Computed values

La2SCl2 (space group P-3m1, #164) by PBE -> mean atomic volume 31 Å³ per atom
La2MoO4F (space group I4/m, #87), without spin polarization by PBE -> crystallographic density Dx 6.19 g/cm^3, cohesive energy (E_coh) 6.63 eV/atom